Calculated properties

Crystal	Space group	System	Method	Density of states within about 0.4 eV of the Fermi level [states/eV per atom]
Ge3Sb2SeTe5	P1	substitutional Bi on the Ge site (Bi_Ge) (site 2 of 3), 1 in 9	BEEF-vdW	0.357